DFT results

Task: estimate the SCAN result for C substituting for N in w-BN (P63mc) (1 in 24) (remark: doubtful).
Answer: net spin moment of the cell 0.333 μB and largest spin moment on one atom 0.057 μB

Task: estimate the r²SCAN+rVV10 result for the (100) LiCoAs surface (P4/nmm, tetragonal) (t_film = 7.5 Å).
Answer: calculated band gap 0.00 eV

Task: estimate the PBE result for KMg2Zn2AsO3 (Amm2, orthorhombic).
Answer: volume 17.5 Å³ per atom

Q: What does PBEsol give for the (010) Sr2CN2Cl2 surface (C2/m, monoclinic) (t_film = 10.6 Å)?
A: The surface energy is 0.45 J/m².

Task: estimate the PBE result for the (11-20) surface of CoAl (R-3m) (4.1 Å film).
Answer: density of states within about 0.2 eV of the Fermi level 1.173 states/eV per atom, spin polarisation near the Fermi level -33.60 % and largest spin moment on one atom 1.302 μB

Q: What does PBE give for the neutral point defect O_i in LaY3O6 (P3m1, trigonal) (supercell size: 30 atoms)?
A: The calculated widest gap near the Fermi level is 3.822 eV and the calculated gap between filled and empty levels is 3.822 eV.

Q: What does PBEsol give for the (110) HfTiC2 surface (P4/mmm, tetragonal) (t_film = 6.7 Å)?
A: The work function is 4.14 eV.

Task: estimate the LDA result for the neutral point defect V_Si (site 2 of 3) in a sheet of Si3H (supercell size: 32 atoms).
Answer: calculated gap between filled and empty levels 0.000 eV

Task: estimate the revTPSS result for the (11-20) Mg2SSe surface (P3m1, trigonal) (t_film = 10.4 Å) (remark: doubtful: it includes the strain energy of another functional's geometry).
Answer: surface energy 0.49 J/m²

Task: estimate the HSE06 result for the (100) GeSc2S4 surface (I-4m2, tetragonal) (t_film = 5.2 Å).
Answer: electron affinity 3.51 eV

Q: What does PBEsol give for the point defect Au_Mg in MgCd3S4 (R3m, rhombohedral) (substituted fraction x = 1/4)?
A: The substitution energy is 3.99 eV.

Q: What does PBE+D3(BJ) give for a sheet of AgSbBr4 (P2/m) (3 layers)?
A: The hole mass (harmonic mean over directions) is 1.480 m_e.

Q: What does r2SCAN give for a two-dimensional structure of indium monosulfide (InS) (P6_3/mmc, hexagonal) (number of layers: 2)?
A: The ionization potential is 6.39 eV.

Q: What does r2SCAN give for the point defect Cl_S (site 2 of 3) in Zr2Sn2S5Se3 (Cm, monoclinic) (substituted fraction x = 1/10)?
A: The lattice constant a is 13.16 Å, the lattice constant b is 7.596 Å, the lattice constant c is 7.424 Å, the mean distance from the doped site to its 3 nearest neighbours is 2.801 Å and the change in volume per atom is 1.594 %.

Q: What does PBE+D3 give for the (010) surface of Ge2N2O (Cmc21) (8.7 Å film)?
A: The ionization potential is 6.44 eV.

Task: estimate the TPSS result for ZrTiW12 (Cmmm, orthorhombic) (remark: doubtful: it includes the strain energy of another functional's geometry).
Answer: energy of mixing from TiW6 and ZrW6 in the Fmmm structure 0.797 meV/atom

When CsI (Pm-3m) is measured, the ionisation energy is 6.45 eV (photoelectric threshold).
Q: What does PBE give for the (001) NaCl-type cesium iodide surface (t_film = 7.6 Å)?
A: The ionization potential is 5.43 eV.

Q: What does PBEsol+D3(BJ) give for the point defect Se_P in Al4PAs2Sb (P-42m, tetragonal) (substituted fraction x = 1/4) (remark: doubtful: it includes the strain energy of another functional's geometry)?
A: The substitution energy is 0.30 eV.

Task: estimate the SevenNet-l3i5 (machine-learned potential) result for the (11-20) CoAgAl4 surface (R-3m, rhombohedral) (t_film = 8.3 Å).
Answer: surface energy 1.14 J/m²

Task: estimate the HSE06 result for Pb5CdTe6 (P-1, triclinic) (remark: doubtful).
Answer: calculated widest gap near the Fermi level 1.168 eV and calculated gap between filled and empty levels 1.168 eV

Q: What does PBE give for Cd2Zn2SeS3 (Fmm2, orthorhombic)?
A: The mean distance from Se to its 4 nearest neighbours is 2.568 Å.

Task: estimate the PBEsol result for Fe3Ni2 (C2/m, monoclinic) (remark: doubtful).
Answer: spin polarisation near the Fermi level -44.10 %

Task: estimate the PBE+D3(BJ) result for a two-dimensional structure of InVSe4 (Pmn2_1, orthorhombic) (1L).
Answer: formation energy -0.29 eV per atom

Task: estimate the optB88-vdW result for the (100) SrCu2Sb2 surface (P4/nmm, tetragonal) (t_film = 6.8 Å).
Answer: work function 4.24 eV